DFT results

According to DFT (PBEsol), monoclinic ZnCd2MgSe4 (#6) has a hole mass (harmonic mean over directions) of 0.286 m_e.
According to WC, trigonal MoSnS2Se2 (#156) (biaxially strained by -0.8% in the (0001) plane) has a density of states within about 0.2 eV of the Fermi level of 0.269 states/eV per atom.